Calculated properties

With HSE06+D3(BJ), we obtain for S10Sn4Zr [C2/m] a theoretical band gap of 1.67 eV.

Calculations on a slab cut parallel to the (001) plane of molybdenum (about 8 Å thick, with Fe for the outermost Mo) with DFT (PBEsol) yield a largest spin moment on one atom of 2.357 μB.

Calculations on the (100) surface of Au4Cu3 [I4/mmm] (7.3 Å film) with optPBE-vdW (remark: doubtful: it includes the strain energy of another functional's geometry) yield a surface energy of 1.14 J/m2.

With DFT-LDA, we obtain for the (100) surface of Mg5Zn4 [I4/mmm] (4.4 Å film) (remark: doubtful: it includes the strain energy of another functional's geometry) a surface energy of 0.86 J/m2.

Calculations on a substitutional Sn impurity at the Bi site (Sn(Bi)) in Bi2Fe [I4/mcm] (1 in 16) with SevenNet-0 (machine-learned potential) yield a substitution energy of -0.41 eV.

With r²SCAN+D3(BJ)-ATM, we obtain for a substitutional Na impurity at the Al site (Na(Al)) (4-fold site) in brownmillerite C2A (1 in 8) (remark: doubtful: the moment doesn't fit the electron count, so bands are partly filled on this k-mesh) a net spin moment of the cell of 1.778 μB and a largest spin moment on one atom of 0.449 μB.

With SevenNet-0 (machine-learned potential), we obtain for AlCo8In5Mn2 [P2/m] a formation energy of 0.03 eV/atom.

Calculations on a neutral Ga vacancy (V(Ga)) in AlGa2 [P4/mmm] (54-atom cell, Ga-rich) with PBEsol+D3(BJ) yield a formation energy of 0.64 eV.

With DFT-LDA, we obtain for a slab cut parallel to the (001) plane of As2Ca2Pt (about 10 Å thick (on the ordered crystal's own axes), with P for the outermost As) a theoretical band gap of 0.00 eV.

With DFT (PBEsol), we obtain for a substitutional Ga impurity at the Cu site (Ga(Cu)) in chalcopyrite BCuSe2 (1 in 8) (remark: doubtful) a net spin moment of the cell of 0.222 μB and a largest spin moment on one atom of 0.050 μB.

With TM, we obtain for an isolated sheet of HfS3SeTa [Pm] (1 layer) a theoretical band gap of 0.00 eV.

Calculations on a substitutional Nb impurity at the Hf site (Nb(Hf)) in AlHf4P [I422] (1 in 16) with r2SCAN meta-GGA yield a substitution energy of 0.23 eV.